Compound & Symmetry & System & Functional & Remark & Vacancy-induced change in total magnetic moment [μB] \\
\hline
Ti$_3$Sn$_7$O$_{20}$ & Cmmm & neutral O vacancy & r2SCAN meta-GGA & - & 0.00 \\
Mg2AuGa & Fm-3m & neutral Mg vacancy & r2SCAN meta-GGA & - & 0.00 \\
SrCuIn$_4$ & Cmcm & neutral In vacancy & r2SCAN meta-GGA & - & 0.00 \\
AgAuTeS$_3$ & P2$_1$/m & neutral S vacancy & r2SCAN meta-GGA & - & 0.00 \\
K2HgGeTe4 & I-42m & neutral Te vacancy & r2SCAN+rVV10 & - & 0.00 \\
α-lithium praseodymium tungstate & - & neutral W vacancy & r2SCAN meta-GGA & 4f moments left out & 0.00 \\
HgBeTe2 & I-42d & neutral Hg vacancy & r2SCAN+rVV10 & - & 0.00 \\
ZnIn$_2$SnO$_6$ & R3 & neutral Zn vacancy & r2SCAN meta-GGA & - & 2 \\